Computed values

Q: What does ωB97M-V//ωB97X-D3(BJ) give for the pre-reactive complex in the gas-phase reaction of NbF<sub>5</sub> with (CH<sub>3</sub>)<sub>3</sub>CNH<sub>2</sub> forming Nb((CH<sub>3</sub>)<sub>3</sub>CNH)F<sub>4</sub> and HF (singlet state) (remark: not checked against measurements)?
A: The enthalpy at 298 K relative to the separated reactants is -131.5 kJ/mol.

Task: estimate the PBE0-D3(BJ)//ωB97X-D3(BJ) result for the entrance-channel complex of the gas-phase HfF<sub>4</sub> + SiH<sub>3</sub>N(CH<sub>3</sub>)<sub>2</sub> → Hf(N(CH<sub>3</sub>)<sub>2</sub>)F<sub>3</sub> + SiH<sub>3</sub>F exchange reaction (singlet state) (remark: not checked against measurements).
Answer: enthalpy at 298 K relative to the separated reactants -83.4 kJ/mol

Task: estimate the PBE0-D3(BJ)//ωB97X-D3(BJ) result for the reactant complex of the gas-phase abstraction Pt(acac)2 + OH → Pt(CH3C(O)CHC(CH2)O)(acac) + H2O (doublet; acac: acetylacetonate) (remark: not checked against measurements).
Answer: enthalpy at 298 K relative to the separated reactants -29.7 kJ/mol

Q: What does PBE0-D3(BJ)//ωB97X-D3(BJ) give for the reactant complex of the gas-phase abstraction Ir(EtCp)(chd) + CH3 → Ir(cyclo[C(CH2CH2)CHCHCHCH])(chd) + CH4 (doublet; chd: 1,3-cyclohexadiene) (remark: not checked against measurements)?
A: The enthalpy at 298 K relative to the separated reactants is -5.0 kJ/mol.

Task: estimate the r²SCAN-D4//ωB97X-D3(BJ) result for the product complex of the gas-phase protolysis RuCp2 + N2H4 → Ru(NH2NH)Cp + CpH (singlet state) (remark: not checked against measurements).
Answer: enthalpy at 298 K relative to the separated reactants 93.0 kJ/mol

Q: What does PW6B95-D3(BJ)//ωB97X-D3(BJ) give for the entrance-channel complex for gas-phase formation of Sc(SiClF<sub>2</sub>)Cl<sub>2</sub> from ScCl<sub>3</sub> and SiF<sub>2</sub> by insertion (singlet state) (remark: not checked against measurements)?
A: The enthalpy at 298 K relative to the separated reactants is -109.8 kJ/mol.

Q: What does PBE0-D3(BJ)//ωB97X-D3(BJ) give for the product complex in the Ir(SiH<sub>3</sub>)(CO)<sub>3</sub> + SiH<sub>3</sub>CH<sub>2</sub>CHCH<sub>2</sub> silylation channel of the gas-phase Ir(CH<sub>2</sub>CHCH<sub>2</sub>)(CO)<sub>3</sub> + Si<sub>2</sub>H<sub>6</sub> reaction (singlet state) (remark: not checked against measurements)?
A: The enthalpy at 298 K relative to the separated reactants is -102.9 kJ/mol.

Q: What does PBE0-D3(BJ)//ωB97X-D3(BJ) give for the product adduct in the gas-phase ligand-exchange reaction of Co(CH<sub>2</sub>CHCH<sub>2</sub>)(CO)<sub>3</sub> with BH<sub>3</sub> to give CoH(CO)<sub>3</sub> and BH<sub>2</sub>CH<sub>2</sub>CHCH<sub>2</sub> (singlet state) (remark: not checked against measurements)?
A: The enthalpy at 298 K relative to the separated reactants is -73.0 kJ/mol.

Q: What does PBE0-D3(BJ)//ωB97X-D3(BJ) give for the reactant-side complex (gas-phase addition, MoOCl<sub>3</sub> + CH<sub>3</sub>OH → Mo(CH<sub>3</sub>O)(OH)Cl<sub>3</sub>) (S = 1/2) (remark: not checked against measurements)?
A: The enthalpy at 298 K relative to the separated reactants is -94.6 kJ/mol.

Task: estimate the PBE0-D3(BJ)//ωB97X-D3(BJ) result for the entrance-channel complex of the gas-phase NbCl<sub>5</sub> + SiH<sub>3</sub>N(CH<sub>3</sub>)<sub>2</sub> → Nb(N(CH<sub>3</sub>)<sub>2</sub>)Cl<sub>4</sub> + SiH<sub>3</sub>Cl exchange reaction (singlet state) (remark: not checked against measurements).
Answer: enthalpy at 298 K relative to the separated reactants -71.6 kJ/mol

Q: What does PBE0-D3(BJ)//ωB97X-D3(BJ) give for the reactant complex of the gas-phase reaction HfCpCl3 + Si(NH2)(OSiH3)3 → Hf(NH2)Cl3 + Si(OSiH3)3(cyclo[CHCHCHCHCH]) (singlet; second reactant: a molecular model of an amino group on oxide; surface modeled: silicon oxynitride) (remark: not checked against measurements)?
A: The enthalpy at 298 K relative to the separated reactants is -57.2 kJ/mol.

Task: estimate the PW6B95-D3(BJ)//ωB97X-D3(BJ) result for the product complex of the gas-phase ligand exchange Ir(acac)(CO)2 + Zn(C2H5)2 → Ir(C2H5)(CO)2 + Zn(C2H5)(acac) (singlet; acac: acetylacetonate) (remark: not checked against measurements).
Answer: enthalpy at 298 K relative to the separated reactants -48.1 kJ/mol

Task: estimate the r²SCAN-D4//ωB97X-D3(BJ) result for the product complex of the gas-phase reaction Hf(CH3O)3Cp + C6H5OH → Hf(OC6H5)(CH3O)2Cp + CH3OH (singlet; second reactant: a molecular model of a phenolic hydroxyl; surface modeled: an oxidised carbon mask, or a resist) (remark: not checked against measurements).
Answer: enthalpy at 298 K relative to the separated reactants -50.2 kJ/mol

Task: estimate the ωB97M-V//ωB97X-D3(BJ) result for the reactant complex of the gas-phase oxidative addition NbCp(CO)3 + NH3 → NbH(NH2)Cp(CO)3 (singlet) (remark: not checked against measurements).
Answer: enthalpy at 298 K relative to the separated reactants -112.9 kJ/mol

Task: estimate the r²SCAN-D4//ωB97X-D3(BJ) result for the product complex of the gas-phase silylation Cu(acac)2 + Si2H6 → Cu(SiH3)(acac) + SiH3OC(CH3)(CHC(CH3)(O)) (doublet; acac: acetylacetonate) (remark: not checked against measurements).
Answer: enthalpy at 298 K relative to the separated reactants 25.1 kJ/mol

Q: What does PW6B95-D3(BJ)//ωB97X-D3(BJ) give for the reactant complex of the gas-phase oxidative addition Ru(chd)(CO)2 + H2O → RuH(chd)(OH)(CO)2 (singlet; chd: 1,3-cyclohexadiene) (remark: not checked against measurements)?
A: The enthalpy at 298 K relative to the separated reactants is -43.7 kJ/mol.

Q: What does ωB97M-V//ωB97X-D3(BJ) give for a reaction intermediate of Ru(CH<sub>2</sub>CHCH<sub>2</sub>)<sub>2</sub> + SiH<sub>2</sub>Cl<sub>2</sub> → RuH(CH<sub>2</sub>CHCH<sub>2</sub>)<sub>2</sub>(SiHCl<sub>2</sub>) (oxidative addition, gas phase) (singlet spin state, old bonds retained alongside the new) (remark: not checked against measurements)?
A: The enthalpy at 298 K relative to the separated reactants is -164.5 kJ/mol.

Task: estimate the PW6B95-D3(BJ)//ωB97X-D3(BJ) result for the reactant complex of the gas-phase abstraction Pt(CH3)2(cod) + Cl → Pt(CH2)(CH3)(cod) + HCl (doublet; cod: 1,5-cyclooctadiene) (remark: not checked against measurements).
Answer: enthalpy at 298 K relative to the separated reactants -140.1 kJ/mol

Task: estimate the ωB97M-V//ωB97X-D3(BJ) result for the product adduct in the gas-phase ligand-exchange reaction of TaCl<sub>5</sub> with Zn(C<sub>2</sub>H<sub>5</sub>)<sub>2</sub> to give Ta(C<sub>2</sub>H<sub>5</sub>)Cl<sub>4</sub> and Zn(C<sub>2</sub>H<sub>5</sub>)Cl (singlet state) (remark: not checked against measurements).
Answer: enthalpy at 298 K relative to the separated reactants -109.0 kJ/mol

Task: estimate the PBE0-D3(BJ)//ωB97X-D3(BJ) result for the product complex of the gas-phase ligand exchange Al(CH3CH(CH3)O)(CH3)2 + SiH2Cl2 → Al(CH3)2Cl + SiH2ClOCH(CH3)2 (singlet) (remark: not checked against measurements).
Answer: enthalpy at 298 K relative to the separated reactants -121.4 kJ/mol

Q: What does r²SCAN-D4//ωB97X-D3(BJ) give for a ligand-transfer intermediate in the gas-phase reaction AlH(CH<sub>3</sub>)<sub>2</sub> + AlI<sub>3</sub> → Al(CH<sub>3</sub>)<sub>2</sub>I + AlHI<sub>2</sub> (singlet spin state, old bonds retained alongside the new) (remark: not checked against measurements)?
A: The enthalpy at 298 K relative to the separated reactants is -139.4 kJ/mol.

Task: estimate the r²SCAN-D4//ωB97X-D3(BJ) result for the reactant complex of the gas-phase protolysis IrCl(CO)3 + N2H4 → Ir(NH2NH)(CO)3 + HCl (singlet) (remark: not checked against measurements).
Answer: enthalpy at 298 K relative to the separated reactants -41.4 kJ/mol

Q: What does ωB97M-V//ωB97X-D3(BJ) give for the reactant complex of the gas-phase protolysis ScCp3 + HCOOH → Sc(HCOO)Cp2 + CpH (singlet state) (remark: not checked against measurements)?
A: The enthalpy at 298 K relative to the separated reactants is -56.8 kJ/mol.

Task: estimate the ωB97M-V//ωB97X-D3(BJ) result for the reactant complex for gas-phase abstraction from MoF<sub>6</sub> by atomic hydrogen to give MoF<sub>5</sub> and HF (S = 1/2) (remark: not checked against measurements).
Answer: enthalpy at 298 K relative to the separated reactants 0.9 kJ/mol

Task: estimate the ωB97M-V//ωB97X-D3(BJ) result for the product adduct in the gas-phase ligand-exchange reaction of WOF<sub>4</sub> with Si<sub>2</sub>H<sub>6</sub> to give WH(O)F<sub>3</sub> and SiH<sub>3</sub>SiH<sub>2</sub>F (singlet state) (remark: not checked against measurements).
Answer: enthalpy at 298 K relative to the separated reactants -25.5 kJ/mol

Task: estimate the r²SCAN-D4//ωB97X-D3(BJ) result for the entrance-channel complex for gas-phase formation of Al(SiH<sub>2</sub>CH<sub>3</sub>)(CH<sub>3</sub>)Cl from Al(CH<sub>3</sub>)<sub>2</sub>Cl and SiH<sub>2</sub> by insertion (singlet state) (remark: not checked against measurements).
Answer: enthalpy at 298 K relative to the separated reactants -133.9 kJ/mol

Q: What does ωB97M-V//ωB97X-D3(BJ) give for the product complex of the gas-phase reaction Al(CH3CH(CH3)O)(CH3)2 + Si(NH2)4 → Al(CH3CH(CH3)O)(CH3)(NH2) + Si(CH3)(NH2)3 (singlet; second reactant: a molecular model of an amino group; surface modeled: silicon nitride) (remark: not checked against measurements)?
A: The enthalpy at 298 K relative to the separated reactants is -130.5 kJ/mol.

Task: estimate the ωB97M-V//ωB97X-D3(BJ) result for the pre-reactive complex in the gas-phase reaction of TaCl<sub>5</sub> with (CH<sub>3</sub>)<sub>3</sub>CNH<sub>2</sub> forming Ta((CH<sub>3</sub>)<sub>3</sub>CNH)Cl<sub>4</sub> and HCl (singlet state) (remark: not checked against measurements).
Answer: enthalpy at 298 K relative to the separated reactants -127.4 kJ/mol

Task: estimate the PBE0-D3(BJ)//ωB97X-D3(BJ) result for the reactant complex of the gas-phase abstraction Cu(acac)2 + CH3 → Cu(CH3C(O)CHC(CH2)O)(acac) + CH4 (triplet; acac: acetylacetonate) (remark: not checked against measurements).
Answer: enthalpy at 298 K relative to the separated reactants -16.1 kJ/mol

Task: estimate the PW6B95-D3(BJ)//ωB97X-D3(BJ) (ωB97X-V for some structures) result for the reactant-side complex (gas-phase addition, RuOF<sub>4</sub> + H<sub>2</sub>O → Ru(OH)<sub>2</sub>F<sub>4</sub>) (singlet state) (remark: not checked against measurements).
Answer: enthalpy at 298 K relative to the separated reactants -45.4 kJ/mol

Q: What does PBE0-D3(BJ)//ωB97X-D3(BJ) give for the complex formed between TiF<sub>4</sub> and CH<sub>3</sub> prior to the gas-phase abstraction yielding TiF<sub>3</sub> and CH<sub>3</sub>F (S = 1/2) (remark: not checked against measurements)?
A: The enthalpy at 298 K relative to the separated reactants is -8.1 kJ/mol.

Task: estimate the ωB97M-V//ωB97X-D3(BJ) result for the reactant complex of the gas-phase reaction HfCpCl3 + SiH3OSiOSiH3 → Hf(SiCl(OSiH3)2)CpCl2 (singlet; second reactant: a molecular model of a twofold Si, which is a silylene; surface modeled: silica) (remark: not checked against measurements).
Answer: enthalpy at 298 K relative to the separated reactants -57.5 kJ/mol